Task: estimate the r2SCAN+rVV10//rev-vdW-DF2 result for the SiH adlayer on the Ni/Si-terminated NiSi(010) surface (b < a < c) (slab area 1.16 × 10⁻¹⁴ cm² per cell) (remark: not checked against measurements; lies above a mixture of thinner and denser layers in rev-vdW-DF2).
Answer: mean formation energy per adsorbate (3.5 per nm², against SiH4(g) and H2(g)) -1.05 eV, mean formation energy per adsorbate (8.7 per nm², against SiH4(g) and H2(g)) -0.78 eV and mean formation energy per adsorbate (10.4 per nm², against SiH4(g) and H2(g)) -0.65 eV

Q: What does r2SCAN+rVV10//rev-vdW-DF2 give for an adlayer of atomic C on Ni(111) (0.85 nm² cell) (remark: not checked against measurements; the surface itself rearranges; its magnetic state may differ from rev-vdW-DF2's; may be far too high, as forms that rebuild the surface were set aside; the thin slab's top layer has slid)?
A: The mean formation energy per adsorbate (13.0 per nm², against CH4(g) and H2(g)) is 2.06 eV.

Task: estimate the rev-vdW-DF2 result for SiH adsorbed on PtSi(011) with Si termination (axes b < a < c) (slab area 1.58 × 10⁻¹⁴ cm² per cell) (remark: not checked against measurements; the surface itself rearranges; a forced packing, past saturation).
Answer: mean formation energy per adsorbate (12.7 per nm², against SiH4(g) and H2(g)) -0.07 eV

Q: What does RPBE//rev-vdW-DF2 give for an overlayer of CH3C on the N-terminated (10-11) surface of ε-TaN (slab area 1.12 × 10⁻¹⁴ cm² per cell) (remark: not checked against measurements; the surface itself rearranges)?
A: The mean formation energy per adsorbate (10.7 per nm², against CH4(g) and H2(g)) is 3.25 eV.

Task: estimate the rev-vdW-DF2 result for SiH3 adsorbed on Ru/Si-terminated CsCl-type RuSi(110) (slab area 0.97 × 10⁻¹⁴ cm² per cell) (remark: not checked against measurements; the surface itself rearranges; a forced packing, past saturation).
Answer: mean formation energy per adsorbate (9.3 per nm², against SiH4(g) and H2(g)) -0.21 eV

Task: estimate the r2SCAN+rVV10//rev-vdW-DF2 result for a layer of H adatoms on Si-terminated IrSi (011) (axes b < a < c) (slab area 1.57 × 10⁻¹⁴ cm² per cell) (remark: not checked against measurements; lies above a mixture of thinner and denser layers in rev-vdW-DF2).
Answer: mean formation energy per adsorbate (2.5 per nm², against H2(g)) -0.58 eV

Q: What does RPBE//rev-vdW-DF2 give for a layer of Br* adatoms on Si-terminated TiSi(210) (axis convention b < c < a) (slab area 0.97 × 10⁻¹⁴ cm² per cell) (remark: not checked against measurements)?
A: The mean formation energy per adsorbate (9.2 per nm², against Br2(g)) is -0.94 eV and the mean formation energy per adsorbate (10.3 per nm², against Br2(g)) is -0.71 eV.

Q: What does r2SCAN+rVV10//rev-vdW-DF2 give for an adsorbed layer of CN on Si-terminated TaSi2(10-12) (slab area 1.53 × 10⁻¹⁴ cm² per cell) (remark: not checked against measurements; the surface itself rearranges)?
A: The mean formation energy per adsorbate (5.2 per nm², against CH4(g), NH3(g) and H2(g)) is 2.42 eV.

Task: estimate the optB88-vdW//rev-vdW-DF2 result for atomic oxygen overlayer on the tungsten (110) surface (slab area 1.14 × 10⁻¹⁴ cm² per cell).
Answer: mean formation energy per adsorbate (0.9 per nm², against O2(g)) -4.31 eV, mean formation energy per adsorbate (2.6 per nm², against O2(g)) -4.37 eV, mean formation energy per adsorbate (5.3 per nm², against O2(g)) -4.37 eV, mean formation energy per adsorbate (7.9 per nm², against O2(g)) -4.32 eV, mean formation energy per adsorbate (10.5 per nm², against O2(g)) -4.25 eV and mean formation energy per adsorbate (14.1 per nm², against O2(g)) -4.09 eV

Task: estimate the r2SCAN+rVV10//rev-vdW-DF2 result for NH(ads) on Ti5Si3(0001), mixed Si–Ti termination (slab area 1.44 × 10⁻¹⁴ cm² per cell) (remark: not checked against measurements; run without spin, with rev-vdW-DF2's change with spin added).
Answer: mean formation energy per adsorbate (2.1 per nm², against NH3(g) and H2(g)) -1.97 eV, mean formation energy per adsorbate (4.2 per nm², against NH3(g) and H2(g)) -1.35 eV, mean formation energy per adsorbate (6.3 per nm², against NH3(g) and H2(g)) -1.08 eV, mean formation energy per adsorbate (8.3 per nm², against NH3(g) and H2(g)) -0.96 eV and mean formation energy per adsorbate (10.4 per nm², against NH3(g) and H2(g)) -0.80 eV

Q: What does optB88-vdW//rev-vdW-DF2 give for a layer of CH3O adsorbed on the molybdenum/silicon-terminated (110) face of tetragonal-phase MoSi2 (slab area 1.25 × 10⁻¹⁴ cm² per cell) (remark: not checked against measurements)?
A: The mean formation energy per adsorbate (0.8 per nm², against CH4(g), H2O(g) and H2(g)) is 0.10 eV, the mean formation energy per adsorbate (2.4 per nm², against CH4(g), H2O(g) and H2(g)) is 0.12 eV, the mean formation energy per adsorbate (4.0 per nm², against CH4(g), H2O(g) and H2(g)) is 0.18 eV, the mean formation energy per adsorbate (5.6 per nm², against CH4(g), H2O(g) and H2(g)) is 0.21 eV, the mean formation energy per adsorbate (6.4 per nm², against CH4(g), H2O(g) and H2(g)) is 0.25 eV and the mean formation energy per adsorbate (7.2 per nm², against CH4(g), H2O(g) and H2(g)) is 0.28 eV.

Q: What does rev-vdW-DF2 give for an adlayer of atomic N on Co/Si-terminated CoSi2(110) (1.21 nm² cell) (remark: not checked against measurements; the surface itself rearranges; lies above a mixture of thinner and denser layers in rev-vdW-DF2; may be far too high, as forms that rebuild the surface were set aside)?
A: The mean formation energy per adsorbate (9.9 per nm², against N2(g)) is -0.48 eV and the mean formation energy per adsorbate (13.2 per nm², against N2(g)) is -0.47 eV.

Task: estimate the RPBE//rev-vdW-DF2 result for an adlayer of EtCp on Ni-terminated δ-Ni2Si(100) (axes b < a < c) (1.57 nm² cell) (remark: not checked against measurements; lies above a mixture of thinner and denser layers in rev-vdW-DF2).
Answer: mean formation energy per adsorbate (3.2 per nm², against CH4(g) and H2(g)) 8.51 eV

Q: What does r2SCAN+rVV10//rev-vdW-DF2 give for a surface-bound CN layer on (010)-oriented ScSi with scandium–silicon termination (unit cell with c < a < b) (slab area 1.16 × 10⁻¹⁴ cm² per cell) (remark: not checked against measurements)?
A: The mean formation energy per adsorbate (0.9 per nm², against CH4(g), NH3(g) and H2(g)) is 1.44 eV, the mean formation energy per adsorbate (3.4 per nm², against CH4(g), NH3(g) and H2(g)) is 1.54 eV, the mean formation energy per adsorbate (4.3 per nm², against CH4(g), NH3(g) and H2(g)) is 1.67 eV, the mean formation energy per adsorbate (5.2 per nm², against CH4(g), NH3(g) and H2(g)) is 1.81 eV and the mean formation energy per adsorbate (6.9 per nm², against CH4(g), NH3(g) and H2(g)) is 2.16 eV.

Task: estimate the RPBE//rev-vdW-DF2 result for Cp/RhAl(110) (Al/Rh-terminated) (slab area 1.01 × 10⁻¹⁴ cm² per cell) (remark: not checked against measurements).
Answer: mean formation energy per adsorbate (1.0 per nm², against CH4(g) and H2(g)) 6.52 eV, mean formation energy per adsorbate (2.0 per nm², against CH4(g) and H2(g)) 6.63 eV, mean formation energy per adsorbate (3.0 per nm², against CH4(g) and H2(g)) 6.83 eV and mean formation energy per adsorbate (4.0 per nm², against CH4(g) and H2(g)) 7.11 eV

Q: What does optB88-vdW//rev-vdW-DF2 give for Cp/HfN(100) (Hf/N-terminated) (slab area 1.54 × 10⁻¹⁴ cm² per cell) (remark: not checked against measurements)?
A: The mean formation energy per adsorbate (0.6 per nm², against CH4(g) and H2(g)) is 3.82 eV, the mean formation energy per adsorbate (1.3 per nm², against CH4(g) and H2(g)) is 3.79 eV, the mean formation energy per adsorbate (1.9 per nm², against CH4(g) and H2(g)) is 3.76 eV and the mean formation energy per adsorbate (2.6 per nm², against CH4(g) and H2(g)) is 3.78 eV.

Q: What does RPBE//rev-vdW-DF2 give for an adsorbed layer of OH on Si-terminated Mo3Si(110) (slab area 1.35 × 10⁻¹⁴ cm² per cell) (remark: not checked against measurements; lies above a mixture of thinner and denser layers in rev-vdW-DF2)?
A: The mean formation energy per adsorbate (3.0 per nm², against H2O(g) and H2(g)) is -0.49 eV and the mean formation energy per adsorbate (5.9 per nm², against H2O(g) and H2(g)) is -0.43 eV.

Task: estimate the optB88-vdW//rev-vdW-DF2 result for a MeCp* layer on Ru(0001) (slab area 1.02 × 10⁻¹⁴ cm² per cell) (remark: not checked against measurements).
Answer: mean formation energy per adsorbate (1.0 per nm², against CH4(g) and H2(g)) 4.13 eV, mean formation energy per adsorbate (2.0 per nm², against CH4(g) and H2(g)) 4.24 eV, mean formation energy per adsorbate (2.9 per nm², against CH4(g) and H2(g)) 4.51 eV and mean formation energy per adsorbate (3.9 per nm², against CH4(g) and H2(g)) 5.17 eV

Task: estimate the optB88-vdW//rev-vdW-DF2 result for an adlayer of (CH3)3CN on Al-terminated Al3Ta(110) (1.86 nm² cell) (remark: not checked against measurements).
Answer: mean formation energy per adsorbate (4.3 per nm², against CH4(g), NH3(g) and H2(g)) 2.09 eV

Q: What does RPBE//rev-vdW-DF2 give for an adlayer of CN on Mo(321) (1.11 nm² cell)?
A: The mean formation energy per adsorbate (9.9 per nm², against CH4(g), NH3(g) and H2(g)) is 1.81 eV and the mean formation energy per adsorbate (10.8 per nm², against CH4(g), NH3(g) and H2(g)) is 1.95 eV.

Task: estimate the rev-vdW-DF2 result for CHC(ads) on CoSi(100), mixed Co–Si termination (slab area 1.17 × 10⁻¹⁴ cm² per cell) (remark: not checked against measurements).
Answer: mean formation energy per adsorbate (0.9 per nm², against CH4(g) and H2(g)) 3.26 eV, mean formation energy per adsorbate (1.7 per nm², against CH4(g) and H2(g)) 3.29 eV, mean formation energy per adsorbate (2.6 per nm², against CH4(g) and H2(g)) 3.24 eV, mean formation energy per adsorbate (4.3 per nm², against CH4(g) and H2(g)) 3.25 eV and mean formation energy per adsorbate (5.1 per nm², against CH4(g) and H2(g)) 3.25 eV

Q: What does rev-vdW-DF2 give for atomic P adlayer on Al-terminated θ-CuAl2(001) (slab area 1.46 × 10⁻¹⁴ cm² per cell) (remark: not checked against measurements; lies above a mixture of thinner and denser layers in rev-vdW-DF2)?
A: The mean formation energy per adsorbate (2.7 per nm², against PH3(g) and H2(g)) is -1.46 eV.

Q: What does RPBE//rev-vdW-DF2 give for Mo5Si3(110)-Si surface carrying an atomic N adlayer (slab area 1.01 × 10⁻¹⁴ cm² per cell) (remark: not checked against measurements; the surface itself rearranges; lies above a mixture of thinner and denser layers in rev-vdW-DF2)?
A: The mean formation energy per adsorbate (9.9 per nm², against N2(g)) is -0.04 eV, the mean formation energy per adsorbate (11.9 per nm², against N2(g)) is -0.18 eV, the mean formation energy per adsorbate (13.9 per nm², against N2(g)) is -0.23 eV and the mean formation energy per adsorbate (16.9 per nm², against N2(g)) is -0.11 eV.

Task: estimate the r2SCAN+rVV10//rev-vdW-DF2 result for the SiCl adlayer on the Si/Ti-terminated C54-TiSi2(131) surface (a < b < c) (slab area 1.11 × 10⁻¹⁴ cm² per cell) (remark: not checked against measurements; at best metastable in rev-vdW-DF2).
Answer: mean formation energy per adsorbate (0.9 per nm², against SiH4(g), HCl(g) and H2(g)) -1.91 eV and mean formation energy per adsorbate (10.9 per nm², against SiH4(g), HCl(g) and H2(g)) -1.05 eV

Task: estimate the optB88-vdW//rev-vdW-DF2 result for a homoepitaxial Pt adatom layer on Pt(111) (slab area 1.29 × 10⁻¹⁴ cm² per cell) (remark: not checked against measurements; at best metastable in rev-vdW-DF2; lies above a mixture of thinner and denser layers in rev-vdW-DF2).
Answer: mean formation energy per adsorbate (15.5 per nm², against Pt(s)) 0.08 eV

Q: What does optB88-vdW//rev-vdW-DF2 give for NiSi2(111)-Si surface carrying an atomic Cl adlayer (slab area 1.15 × 10⁻¹⁴ cm² per cell) (remark: not checked against measurements; the surface itself rearranges)?
A: The mean formation energy per adsorbate (8.7 per nm², against Cl2(g)) is -1.93 eV, the mean formation energy per adsorbate (9.5 per nm², against Cl2(g)) is -1.84 eV and the mean formation energy per adsorbate (11.3 per nm², against Cl2(g)) is -1.69 eV.

Task: estimate the optB88-vdW//rev-vdW-DF2 result for an adlayer of EtCp on Co(0001) (0.85 nm² cell) (remark: not checked against measurements).
Answer: mean formation energy per adsorbate (1.2 per nm², against CH4(g) and H2(g)) 5.38 eV, mean formation energy per adsorbate (2.4 per nm², against CH4(g) and H2(g)) 5.55 eV, mean formation energy per adsorbate (3.5 per nm², against CH4(g) and H2(g)) 6.05 eV and mean formation energy per adsorbate (4.7 per nm², against CH4(g) and H2(g)) 6.53 eV

Task: estimate the optB88-vdW//rev-vdW-DF2 result for an adlayer of acac on Ir(211) (1.82 nm² cell, acac: acetylacetonate) (remark: not checked against measurements).
Answer: mean formation energy per adsorbate (0.5 per nm², against CH4(g), H2O(g) and H2(g)) 3.07 eV, mean formation energy per adsorbate (1.1 per nm², against CH4(g), H2O(g) and H2(g)) 3.11 eV, mean formation energy per adsorbate (1.6 per nm², against CH4(g), H2O(g) and H2(g)) 3.22 eV, mean formation energy per adsorbate (2.2 per nm², against CH4(g), H2O(g) and H2(g)) 3.24 eV, mean formation energy per adsorbate (2.7 per nm², against CH4(g), H2O(g) and H2(g)) 3.55 eV and mean formation energy per adsorbate (4.4 per nm², against CH4(g), H2O(g) and H2(g)) 4.30 eV

Q: What does r2SCAN+rVV10//rev-vdW-DF2 give for RuAl(100)-Al surface carrying an atomic Ru adlayer (slab area 1.07 × 10⁻¹⁴ cm² per cell) (remark: not checked against measurements; lies above a mixture of thinner and denser layers in rev-vdW-DF2)?
A: The mean formation energy per adsorbate (18.6 per nm², against Ru(s)) is 0.62 eV.

Q: What does optB88-vdW//rev-vdW-DF2 give for adsorbed SiH3 on the Si-terminated (112) surface of tetragonal WSi2 (slab area 1.24 × 10⁻¹⁴ cm² per cell) (remark: not checked against measurements; the surface itself rearranges)?
A: The mean formation energy per adsorbate (8.0 per nm², against SiH4(g) and H2(g)) is -0.35 eV.

Q: What does RPBE//rev-vdW-DF2 give for an adlayer of atomic N on Mo/N-terminated β-Mo2N(001) (slab area 1.08 × 10⁻¹⁴ cm² per cell) (remark: not checked against measurements; lies above a mixture of thinner and denser layers in rev-vdW-DF2)?
A: The mean formation energy per adsorbate (3.7 per nm², against N2(g)) is -0.61 eV.

Q: What does rev-vdW-DF2 give for an adlayer of atomic N on Al-terminated NiAl(100) (1.0 nm² cell) (remark: not checked against measurements; lies above a mixture of thinner and denser layers in rev-vdW-DF2)?
A: The mean formation energy per adsorbate (6.0 per nm², against N2(g)) is -1.46 eV, the mean formation energy per adsorbate (8.0 per nm², against N2(g)) is -1.48 eV and the mean formation energy per adsorbate (10.0 per nm², against N2(g)) is -1.43 eV.